First-principles data

We ran RPBE on rescaled r²SCAN geometries on decohesion at a (111) layer of lithium atoms substituting for aluminum in Al (Fm-3m) (3.63 Li atoms/nm² (1 per 4 primitive surface cells), charge-neutral supercell, cleaved between atomic layers 2.30 Å apart) (remark: the same calculation in r2SCAN missed its lab check) and found that its change in relaxed ideal work of fracture per Li atom (energy at the new surface minus that in the bulk, negative if embrittling) is -0.19 eV and its relative change in relaxed W_sep vs. the pure crystal is -7.2 %.